When a surface Si atom (bonded to 3 Co and 3 Si, and to W of the adsorbate; level with the adsorbate-free surface's top heavy atom) beside reacted WCl6 (split into Cl5W (on Co and Si) and Cl (on Si)) on pristine CoSi2(111) terminated by a complete Si–Co–Si triple layer (surface concentration Γ = 0.91 nm⁻²) is calculated with r2SCAN+rVV10 (remark: other products may be lower), the shortest bond length Si-Co is 2.23 Å, the longest bond length Si-Co is 2.24 Å, the shortest bond length Si-Si is 2.58 Å, the longest bond length Si-Si is 2.61 Å and the bond length Si-W (to the adsorbate) is 2.97 Å.